Crystal  System  Method  Remark  Result
clean Si(100)-p(2×2) with buckled dimers  N atom (bonded to 2 C and Al) of intact adsorbed Al(NMe2)3, coverage 0.85 per nm²  HSE06 ΔSCF on r2SCAN+rVV10 geometries  its lab check passed, but had no case like this  core-level N 1s binding energy (from the vacuum level of the adsorbate-free surface, calibrated to one measured line) 403.35 eV
amorphous phase of In-Ga-Zn-O with 1:1:4 cation stoichiometry  O atom (neighbours Zn at 1.95 Å (which has 3 O), Zn at 1.98 Å (4 O), Zn at 1.99 Å (4 O), In at 2.24 Å (6 O); 3.02 Å from the defect) at an O vacancy (charge +1; the missing O was bonded to 1 In and 2 Zn; nearest metals Zn at 1.6 Å, Zn at 1.7 Å, Zn at 2.7 Å, In at 3.0 Å and In at 3.1 Å)  HSE06 on r2SCAN geometries  not checked against measurements; a learned potential made the glass; it may ionize in a larger cell; this form is never the stable one in HSE06  isotropic ¹⁷O hyperfine coupling -77.1 MHz; principal ¹⁷O hyperfine value (smallest in size) -65.7 MHz; principal ¹⁷O hyperfine value (middle in size) -65.8 MHz; principal ¹⁷O hyperfine value (largest in size) -99.7 MHz
bare Ru(0001)  surface Ru atom (bonded to 9 Ru, and to 2 C and Pt of the adsorbate; 0.2 Å above the adsorbate-free surface's top heavy atom) beside intact adsorbed Pt(MeCp)Me3, coverage 0.99 per nm²  RPBE ΔSCF on r2SCAN+rVV10 geometries  its lab check passed, but had no case like this; partly dissociated, with a bond stretched by over 18%; at best metastable, as a reacted form is lower  core-level Ru 3d5/2 binding energy (from the Fermi level, calibrated to one measured line) 279.79 eV; core-level Ru 3d5/2 binding-energy shift (relative to the substrate's own line) -0.20 eV
amorphous SiO2 with 4.1 OH per nm²  imidazole adsorbed, 1.45 nm² cell, gas at 10 Pa  transition-state theory on HSE06-D3(BJ)//r2SCAN+rVV10  not checked against measurements; one patch of a glass that a learned potential made; the slab has a lower form  log10 of the equilibrium fractional coverage by the intact molecule, ignoring reactions (250 °C) -0.4
TiO$_{2}$/HfO$_{2}$ superlattice (rutile phase, (100) stacking)  5 and 1 cation planes in turn, stress-free, space group P2, the ideal rutile cell's axes  r2SCAN+rVV10  not checked against measurements; the rutile cell can't hold a distortion that may lower it  lattice constant a 4.623 Å; lattice constant b 4.616 Å; lattice constant c 3.006 Å; volume per formula unit 32.07 Å³; largest deviation of a cell angle from 90° 0.1 degrees
the reaction C2H5* → CH3CH* + H* on Ir(111)  -  optB88-vdW//rev-vdW-DF2  the same calculation in rev-vdW-DF2 missed its lab check  activation barrier from the adsorbed reactant 0.44 eV
bare Cu(111)  AlCl3 adsorbed, 0.88 nm² cell  transition-state theory on rev-vdW-DF2//r2SCAN+rVV10  this method missed its lab check on desorption  Arrhenius activation energy of molecular desorption (250 °C) 1.13 eV; log10 of the rate constant of molecular desorption in s⁻¹ (150 °C) 2.4; log10 of the rate constant of molecular desorption in s⁻¹ (250 °C) 5.0; log10 of the rate constant of molecular desorption in s⁻¹ (350 °C) 6.8; log10 of the rate constant of molecular desorption in s⁻¹ (450 °C) 8.0
AlN  Al-vacancy-assisted migration of Al-site Hf, path: the lowest for long-range travel, charge -2  DFT-r2SCAN  a rival form or path lies close; not checked against measurements  migration volume (positive if pressure raises the barrier) 3.3 Å³; slope of the migration barrier with tensile biaxial strain in the (001) plane 78 meV/%; slope of the migration barrier with tensile strain under uniaxial stress along [100] (minimum over orientations) 4 meV/%; slope of the migration barrier with tensile strain under uniaxial stress along [100] (maximum over orientations) 46 meV/%